Task: estimate the the study of a defect in HSE06 (with r2SCAN's lattice and size correction) result for Ra on Ti's site in BaSrTi2O6 in I4mm.
Answer: defect acceptor charge transition level (CTL) relative to E_V from the HSE06 hybrid functional 1.63 eV and HSE06 depth of the defect's deepest level from the nearer band edge 1.63 eV

Q: What does the study of a defect in HSE06 (with r2SCAN's lattice and size correction) give for La on Ca's site in Ca3MgO4 in Cmmm?
A: The defect acceptor charge transition level (CTL) relative to E_V from the HSE06 hybrid functional is 5.12 eV, the HSE06 depth of the defect's deepest level from the nearer band edge is 0.54 eV and the dopant donor ionisation energy from the conduction-band edge calculated with HSE06 is 0.54 eV.

Q: What does a hydrogen-like model (on r2SCAN's band mass) give for a Cu_i center in skutterudite cobalt triarsenide (remark: a hydrogen-like estimate)?
A: The defect acceptor charge transition level (CTL) relative to E_V from the HSE06 hybrid functional is 0.00 eV and the HSE06 depth of the defect's deepest level from the nearer band edge is 0.00 eV.

Q: What does a hydrogen-like model (on r2SCAN's band mass) give for a Zn_In center in CdIn2SnAs4 in I-42m, No. 121 (remark: a hydrogen-like estimate)?
A: The defect acceptor charge transition level (CTL) relative to E_V from the HSE06 hybrid functional is 0.01 eV and the HSE06 depth of the defect's deepest level from the nearer band edge is 0.01 eV.

Q: What does the study of a defect in HSE06 (with r2SCAN+rVV10's lattice and size correction) give for a Mn_In center in CdInPS in R3m, No. 160?
A: The defect acceptor charge transition level (CTL) relative to E_V from the HSE06 hybrid functional is 0.48 eV and the HSE06 depth of the defect's deepest level from the nearer band edge is 0.48 eV.

Q: What does the study of a defect in HSE06 (in r2SCAN+rVV10's lattice) give for a F_O center in perovskite lanthanum lutetium oxide?
A: The defect acceptor charge transition level (CTL) relative to E_V from the HSE06 hybrid functional is 5.34 eV, the HSE06 depth of the defect's deepest level from the nearer band edge is 1.07 eV and the dopant donor ionisation energy from the conduction-band edge calculated with HSE06 is 1.07 eV.

Task: estimate the the study of a defect in HSE06 (with r2SCAN's lattice and size correction) result for a Nb_Hf center in monoclinic hafnium(IV) oxide.
Answer: defect acceptor charge transition level (CTL) relative to E_V from the HSE06 hybrid functional 4.28 eV, HSE06 depth of the defect's deepest level from the nearer band edge 2.19 eV and dopant donor ionisation energy from the conduction-band edge calculated with HSE06 2.19 eV

Task: estimate the the study of a defect in HSE06 (with r2SCAN+rVV10's lattice and size correction) result for a H_i center in beta-zirconium chloronitride.
Answer: defect acceptor charge transition level (CTL) relative to E_V from the HSE06 hybrid functional 2.21 eV, HSE06 depth of the defect's deepest level from the nearer band edge 0.52 eV, interstitial H donor level below the CBM (HSE06) 0.52 eV and HSE06 defect formation energy of interstitial hydrogen in the +1 charge state (Fermi level at the VBM, H2 gas reservoir) -0.44 eV

Task: estimate the the study of a defect in HSE06 (with r2SCAN+rVV10's lattice and size correction) result for a Br_Te center in hexagonal GST147.
Answer: defect acceptor charge transition level (CTL) relative to E_V from the HSE06 hybrid functional 0.48 eV, HSE06 depth of the defect's deepest level from the nearer band edge 0.03 eV and Br donor level below the conduction band minimum (HSE06) 0.03 eV

Q: What does the study of a defect in HSE06 (with r2SCAN+rVV10's lattice and size correction) give for Ge on Sb's site in ScSb3Te6 in R-3m?
A: The defect acceptor charge transition level (CTL) relative to E_V from the HSE06 hybrid functional is 0.02 eV and the HSE06 depth of the defect's deepest level from the nearer band edge is 0.02 eV.

Task: estimate the the study of a defect in HSE06 (with r2SCAN's lattice and size correction) result for a Co_Al center in CdAlSbSe in R3m, No. 160.
Answer: defect acceptor charge transition level (CTL) relative to E_V from the HSE06 hybrid functional 0.41 eV and HSE06 depth of the defect's deepest level from the nearer band edge 0.41 eV

Q: What does the study of a defect in HSE06 (with r2SCAN+rVV10's lattice and size correction) give for Cu on Cd's site in Ag2CdSiSe3S in Cm?
A: The defect acceptor charge transition level (CTL) relative to E_V from the HSE06 hybrid functional is 0.38 eV and the HSE06 depth of the defect's deepest level from the nearer band edge is 0.38 eV.